DFT results

Y2PtGa2 [C2/m], (010) surface, 6.4 Å film by PBEsol -> work function 3.85 eV
Sr2AlGeP [P21/m], (010) surface, 8.5 Å film by HSE06 -> electron affinity χ 2.43 eV
La₂ScIr₄Sb₃ [C222, no. 21], point defect Pd(Ir) (site 1 of 3), site fraction 1/12 by HSE06 -> substitutional energy -0.42 eV
Ir₂Pd₃ (101̄1) [R3̄m, no. 166], 7.1 Å slab by HSE06 -> calculated band gap 0.00 eV
Mn₂Ga₂S₅ [P3̄m1, no. 164], point defect Hᵢ⁰, supercell size: 36 atoms, reference: pure elements by rVV10 (remark: not the ground state) -> defect formation energy 0.94 eV
ordered Ba₀.₇₅Sr₀.₂₅ [P6̄m2, no. 187] by r2SCAN -> cell parameter a 4.455 Å, unit-cell edge length c 14.80 Å, volumetric mass density 3.262 g/cc, average nearest-neighbor distance 4.455 Å, minimum atomic pair distance r_min 4.455 Å
Be₃ZnTe₂S₂ [Cmm2, no. 35] by PET-MAD-S 1.6 (machine-learned potential) -> K_0 68 GPa
Sn4Ge11Si [P3m1], neutral Ge vacancy (site 9 of 11), 48-atom cell by HSE06 (remark: doubtful: a label or description may not fit the structure that was computed) -> DOS within ~0.4 eV of E_F 0.132 states/eV per atom
RhInBi (110) [F4̄3m, no. 216], 20.5 Å slab by HSE12 -> work function 4.40 eV
Zr₂InN (001) [Cmcm, no. 63], 9.2 Å slab by HSEsol -> DOS within ~0.2 eV of E_F 0.382 states/eV per atom
eta-UO₃ (100), 7.8 Å slab by PBEsol -> IP 7.39 eV
La₂ScTe₂S₂ (100) [I4/mmm, no. 139], 11.9 Å slab by PBEsol -> E_surf 0.53 J m⁻²
PbZrF6, (110) film, about 9 Å thick, with H for the outermost F by PBEsol -> thickness d from the bottommost to the topmost atom 9.042 Å, nearest-neighbour separation between a substitutional atom and the host film 1.899 Å
BaMgS2, (001) film, about 9 Å thick (on the ordered crystal's own axes), with Sr for the outermost Ba by r2SCAN -> IP 4.85 eV
Cs2UBr6 [Fm-3m], (111) surface, 6.4 Å film by PBEsol -> electron affinity χ 3.95 eV
YNi2In [R-3m] by PBEsol -> frequency of the lowest Γ-point optical mode (negative values denote imaginary frequencies) 98.91 cm⁻¹